First-principles data

At the DFT-LDA level, a freestanding sheet of graphite (carbon) (P6_3/mmc, No. 194) (4 layers thick) (remark: doubtful) shows a cleavage energy of 0.18 J m⁻².
At the PBE+D3(BJ) level, a freestanding sheet of RuOCl2 (Immm, No. 71) (2 layers thick) (remark: doubtful) shows a cleavage energy of 0.16 J m⁻².
According to PET-OMat-S+D3(BJ) (machine-learned potential), a sheet of In4TeSSe2 (Cm) (1 layer) has a cleavage energy of 0.30 J m⁻².
At the PBE+D3(BJ) level, a freestanding sheet of SbBiSeTe2 (R3m, No. 160) (1-layer-thick film) shows a cleavage energy of 0.44 J m⁻².
According to MACE-MPA-0+D3(BJ) (machine-learned potential), a freestanding sheet of In2TeSe (R3m, No. 160) (1-layer-thick film) has a cleavage energy of 0.30 J m⁻².
At the PBE+D3(BJ) level, a freestanding sheet of α-tellurium(I) iodide (P-1, No. 2) (2 layers thick) (remark: doubtful) shows a cleavage energy of 0.37 J m⁻².
At the PET-OMat-S+D3(BJ) (machine-learned potential) level, a sheet of Mo2S3Se (C2/m) (2 layers) shows a cleavage energy of 0.52 J m⁻².
According to rVV10, a freestanding sheet of β-indium(II) selenide (2 layers thick) has a cleavage energy of 0.32 J m⁻².
At the rVV10 level, a sheet of PdPtTe4O10 (P-1) (1 layer) shows a cleavage energy of 0.86 J m⁻².
At the PBE+D3(BJ) level, a freestanding sheet of HfSTe (P3m1, No. 156) (2 layers thick) shows a cleavage energy of 0.45 J m⁻².
At the optB88-vdW level, a freestanding sheet of CdI2-type hafnium(IV) sulfide (2 layers thick) shows a cleavage energy of 0.47 J m⁻².
According to MACE-MPA-0+D3(BJ) (machine-learned potential), a freestanding sheet of diniobium pentoxide (Nb2O5) (P2_1/m, No. 11) (1-layer-thick film) has a cleavage energy of 0.49 J m⁻².